{"formula": "monoclinic Rb2HOCl", "sg": "P21/m", "case": "(010) face, 6.6 Å film", "xc": "PBEsol", "surface energy σ [J/m^2]": 0.2}
{"formula": "tetragonal intermetallic MgTi", "sg": "P4/nmm", "case": "(101) face, 16.4 Å film", "xc": "r²SCAN", "surface energy σ [J/m^2]": 1.5}
{"formula": "orthorhombic titanium monoboride", "sg": "Pnma", "case": "(110) face, 5.4 Å film", "xc": "MACE-MPA-0 (machine-learned potential)", "surface energy σ [J/m^2]": 3.2}
{"formula": "orthorhombic gallium indium arsenide (GaInAs2)", "sg": "Pmc21", "case": "(110) face, 10.7 Å film", "xc": "r²SCAN", "surface energy σ [J/m^2]": 0.5}
{"formula": "LaTaN2O", "sg": "P21/m", "case": "(010) surface, 5.8 Å film", "xc": "TM", "remark": "doubtful: it includes the strain energy of another functional's geometry", "surface energy σ [J/m^2]": 1.2}
{"formula": "InGa2N2As", "sg": "P3m1", "case": "(11-20) surface, 5.3 Å film", "xc": "SevenNet-l3i5 (machine-learned potential)", "surface energy σ [J/m^2]": 0.6}
{"formula": "tetragonal intermetallic Fe2CoPtNi2", "sg": "P4mm", "case": "(110) face, 5.5 Å film", "xc": "r²SCAN", "remark": "doubtful: it includes the strain energy of another functional's geometry", "surface energy σ [J/m^2]": 2.3}
{"formula": "monoclinic intermetallic Mg2Ga2Al3", "sg": "C2/m", "case": "(100) face, 14.2 Å film", "xc": "PBEsol", "surface energy σ [J/m^2]": 0.8}